Simulation summary

formula, symmetry, theory, total spin moment (SOC included) [μB per formula unit]
Ni9Si2Sn, P4/mmm, r2SCAN, 0.56
Nb5PbSe8, C2/m, r2SCAN, 0.19
CaO24Ti8U3, P-1, r²SCAN+U, 3.76
AcK3O9Pu2, P3m1, r2SCAN, 1.87
BiZn2Zr5, I4/mcm, r2SCAN, 4.49
Ba4InO12Pu3, P-1, r²SCAN+U, 2.83
Cl9Fe2K3Tl, Cm, r²SCAN+U+rVV10, 1.00
BiO12Tl2U3, R-3m, r2SCAN, 0.95
IrRh2V3, Ima2, r2SCAN, 0.82
F8Fr3Po, I-42m, r2SCAN, 0.99
BaO6SbTe, P312, r2SCAN, 0.63
La5Sn2Ge, Pbam, r2SCAN, 2.76
Bi3O14Ru4Y, R-3m, r2SCAN, 0.34
BiGe2La6, Immm, r2SCAN, 2.83
Ir2PdY5, I4/mcm, r2SCAN, 0.38
Bi2CLa2Sc2, I4/mmm, r²SCAN+rVV10, 1.32